Computed values

1. Fe2RuTe3Se3 (Pmn21), (120) surface, no spin: r2SCAN+rVV10 E_surf 1.1 J/m2
2. Bi3ScS6 (R-3): perturbation theory (r2SCAN) ε_∞ (AMSET input) 9.5
3. NiPdO3 (R3c): r2SCAN+U total magnetic moment per atom 0.0 μB per atom
4. SnGeO4 (Cmmm): r2SCAN calculated minimum direct band gap 1.83 eV
5. BaPb2F6 (P-3m1): r2SCAN+rVV10 total magnetic moment per atom 0.0 μB per atom
6. Ca3IrO6 (R-3): r2SCAN with independent particles and HSE06's gap, where absorption reaches 1 per μm threshold energy hν for an absorption coefficient of 1 per micron 2.31 eV
7. AgCuGa2Se4 (I-4): Boltzmann equation in r2SCAN r2SCAN BTE coherent share of κ_lat at 300 K 5.31 %, ratio of κ_L in the most conductive direction to that in the least conductive at 300 K (Boltzmann transport, r²SCAN) 1.06, minimum over directions of the lattice thermal conductivity κ_l at 300 K from r2SCAN Boltzmann transport 2.10 W/m-K, r2SCAN BTE mode-averaged phonon linewidth normalized by frequency at 300 K 3.44 %, r2SCAN direction-averaged lattice thermal conductivity κ_L at 300 K 2.2 W/m-K
8. CoNi4Zn2Si8 (I4/mmm), spin-orbit: if heavy: r2SCAN logarithmic moment ω_log of the Eliashberg spectral function at the r2SCAN level, after any spin-orbit correction 18.9 meV, clean-limit London penetration depth (r2SCAN, with any spin-orbit correction) 44 nm, ξ_0 (clean limit, r2SCAN + any SOC correction) 2059 nm, product λ⟨ω²⟩ of EPC constant and mean square phonon frequency in r2SCAN, with any SOC correction 272 meV²
9. Ru2Ir2BeSi2 (Pnma): PBEsol ρ_calc 12.65 g/cc, decomposition energy (negative if stable) 65 meV per atom, density of states at the Fermi energy 0.35 per eV per atom
10. TiMoH2S2 (Pmc21): HSE06 calculated electronic band gap 0.0 eV
11. Ge3Te4 (R-3m): r2SCAN, from the Fermi surface ⟨ω_p⟩ (r2SCAN) 4.47 eV
12. La5Sb3 (P6_3/mcm): r2SCAN B_0 55 GPa
13. K2Na5F (0001) (P-3m1): r2SCAN (remark: perhaps lowered by a distortion) E_surf 0.2 J/m2
14. HfZrCu2 (P1): r2SCAN B_0 132 GPa
15. ZnCN2 (I-4m2): B3LYP total magnetic moment per atom 0.0 μB per atom
16. Ti7O9N2 (C2/m): r2SCAN E_form -3.0 eV per atom
17. InAl4Sb5 (I-4), carriers: holes: PBEsol, with HSE06's band energies relative contribution of acoustic modes to the resistivity of holes, to the nearest 5% 25 %, hole DOS effective mass from the HSE06 band structure 0.59 m0
18. Ir2Pt3P10 (P2_1/c): r2SCAN Debye sound velocity 4.26 km/s, fastest elastic wave speed in any crystal direction 7.09 km/s, minimum sound velocity over all directions 3.41 km/s, polycrystalline specific acoustic impedance ρv_L 59.1 MRayl, κ_min (Cahill, 300 K) 1.08 W/m-K
19. Mo2P (P2_1/m): r2SCAN volume 15 Å³/atom
20. SnSe2 (P4_2/nmc): r2SCAN+rVV10 shear modulus G 13 GPa, modulus of elasticity 34 GPa
21. DyAlB4 (P6/mmm): r2SCAN volume 10 Å³/atom
22. Zr2BeBN (R3m): PBEsol electron-phonon resistivity at 300 K along the direction of highest conductivity 10.25 μΩ-cm, maximum-to-minimum directional resistivity ratio 1.24, ρ_ph(77 K) from Ziman's resistivity formula 0.59 μΩ-cm, temperature coefficient of the phonon-limited resistivity at 300 K 0.495 % per K, Drude transport lifetime τ_tr at T = 300 K 34.7 fs, PBEsol plasma energy 3.46 eV
23. SrPbNdCoTi2O9 (P3c1): r2SCAN+rVV10 shear modulus G 95 GPa, modulus of elasticity 247 GPa
24. Cs2CdSnSe4 (C2/c): r2SCAN+rVV10 volume 35 Å³/atom
25. SnAs2 (Pbam), temperature: 300, bands: hse06, carriers: electrons, doping: 19: strained cells' stresses (r2SCAN+rVV10) P-wave modulus (AMSET input) 43 GPa
26. NaGaGeSi2As2 (R3m): r2SCAN+rVV10 calculated electronic band gap 0.3 eV
27. BSb3N (P321), wavelength: 633, thickness: 10: r2SCAN, for the best-conducting or the mean polarisation (remark: above a zero of ε1 at 5.14 eV that is too damped to count) ħω_p of the lowest plasmon (most conductive polarisation or polarisation average) 12.06 eV
28. MgCoCr4O8 (F-43m), temperature: 300: r2SCAN+U (remark: without scattering by spins) phonon thermal conductivity κ_ph in the direction where it is highest, from the Boltzmann equation with r2SCAN+U at 300 K 49.33 W/m-K, average lattice thermal conductivity of the isotopically pure crystal at 300 K (BTE, r2SCAN+U) 49.99 W/m-K, lattice thermal conductivity along the a axis at 300 K from the Boltzmann transport equation with r2SCAN+U 49.33 W/m-K, b-axis lattice thermal conductivity κ_l at T = 300 K from Boltzmann transport theory at the r²SCAN+U level 49.33 W/m-K, c-axis lattice thermal conductivity at 300 K from the Boltzmann transport equation with r2SCAN+U 49.33 W/m-K
29. Ca2AgO3 (C2/c): r2SCAN max. atomic moment 0.36 μB, net magnetization 0.00 T, energy of the lowest non-ferromagnetic order relative to the ferromagnetic state -2 meV per magnetic atom
30. Tl2Sb2O(AsO4)2 (010) (P2_1/c): r2SCAN E_surf 0.2 J/m2
31. MnPd3O8 (R-3m): HSE06 E_form -0.6 eV per atom
32. Sc4AsSe3 (P-3m1), spin-orbit: if heavy: r2SCAN electrical resistivity due to phonon scattering at 300 K in the direction of highest conductivity (r²SCAN plus any spin-orbit coupling correction) 26.76 μΩ-cm, resistivity anisotropy ρ_max/ρ_min (r2SCAN, with any spin-orbit correction) 2.64, r2SCAN Ziman electron-phonon resistivity at 77 K, SOC-corrected where applicable 4.42 μΩ-cm, r2SCAN phonon-limited temperature coefficient of resistivity α at 300 K with any correction for spin-orbit coupling 0.372 % per K, Drude momentum relaxation time of electrons at 300 K in r2SCAN, with any spin-orbit coupling correction included 14.7 fs, Drude plasma frequency from r2SCAN, SOC-corrected where applicable 3.14 eV